MoCo2B4 (Immm), (100) surface, 4.5 Å film by PBE => surface energy σ 3.09 J/m²
NbTa2C3 (C2/m, no. 12), (1 0 0) face, 6.7 Å film by PET-OMAD-S (machine-learned potential) => surface energy σ 1.61 J/m²